First-principles data

| Formula | Symmetry | Case | Method | Remark | Principal ⁶⁹Ga hyperfine value (smallest in size) [MHz] | Principal ⁶⁹Ga hyperfine value (middle in size) [MHz] | Principal ⁶⁹Ga hyperfine value (largest in size) [MHz] |
|---|---|---|---|---|---|---|---|
| wurtzite GaN | P63mc | Fe on Ga's site next to Mg on Ga's site, charge -1, spin 5/2, about Cs symmetry, nucleus: Ga with 4 N at 1.94 to 1.95 Å, 3.18 Å from the atom with the most spin | HSE06 | the isotropic part lacks core polarization | 5.15 | 5.93 | 8.26 |